Computed values

Bi1 O1 Sc2 (P4/nmm) by r2SCAN => width of the hyperbolic energy window 0.00 eV, chroma √(a*² + b*²) 0.0, CIE L* 72, colour coordinate a* 0.00, CIELAB b* 0.0, smallest principal plasma frequency ħω_p 1.62 eV
Fe3 Zn10 (Fmm2) by r2SCAN => heat of formation -0.02 eV/atom